Simulation summary

crystal; symmetry; case; theory; remark; result
NbPtGe; P-6m2; (11-20) surface, 8.6 Å film; r2SCAN meta-GGA; -; surface energy 1.56 J/m²
ordered MoAs0.75P0.25; Pm, monoclinic; neutral As self-interstitial (As_i), vs. pure elements, 32 atoms/cell; HSE06 hybrid DFT; doubtful: it includes the strain energy of another functional's geometry; formation energy 3.65 eV
IrGeSe; P-1, triclinic; neutral missing Se atom (VSe), 36-atom supercell; DSH; -; "theoretical widest gap near the Fermi level 0.437 eV; theoretical gap between filled and empty levels 0.437 eV"
CsVCl6; C2/m, monoclinic; (010) facet, t_film = 6.9 Å; DFT (PBEsol); -; theoretical band gap 0.95 eV
In3Se4; -; neutral Se vacancy (6-fold site) in a sheet, 28-atom cell, In-rich; HSE06 hybrid DFT; doubtful: it includes the strain energy of another functional's geometry; formation energy 0.89 eV
Ti2TaMo3; P3m1; neutral Ti-on-Ta antisite, 36-atom cell; r2SCAN meta-GGA; -; "mean outward shift of the defect site's first shell of neighbours -0.005 Å; largest shift of a host atom 0.017 Å"
NbCl2BrI; Immm, orthorhombic; F substituting for Cl (FCl), 1/12 substitution; HSE06+D3(BJ); -; "theoretical widest gap near the Fermi level 1.990 eV; theoretical gap between filled and empty levels 1.990 eV"
BeHg4Se5; I-4; -; HSE06 hybrid DFT; -; "theoretical widest gap near the Fermi level 0.645 eV; theoretical gap between filled and empty levels 0.645 eV"
AuAsO3; C2/m, monoclinic; Se substituting for O (SeO) (2-fold site), 1/24 substitution; HISS; -; "theoretical widest gap near the Fermi level 1.100 eV; theoretical gap between filled and empty levels 1.100 eV"
Pt12HfIn7; P3m1; middle pair; optB88-vdW; -; density of states within about 0.4 eV of the Fermi level 0.252 states/eV per atom
Ni3Cu; R-3m, rhombohedral; -; WC; doubtful: it includes the strain energy of another functional's geometry; formation energy 0.02 eV per atom
ordered MgSe0.5Te0.5; R3m, rhombohedral; (11-20) facet, t_film = 19.7 Å; TASK; -; electron affinity 2.09 eV
CrI3; R-3; sheet, 2 layers; HSE06+D3(BJ); -; electron affinity 4.56 eV
MgNiSi; P4/nmm, tetragonal; neutral Ni antisite on the Mg site (NiMg), 48-atom supercell; MS-B86bl; -; density of states within about 0.4 eV of the Fermi level 0.531 states/eV per atom
AuInSb; F-43m; (110) surface, 9.4 Å film; HSE06 hybrid DFT; -; theoretical band gap 0.00 eV
Mn4Fe3CoAl4; I4mm, tetragonal; -; N12; -; net magnetic moment 0.59 μB per atom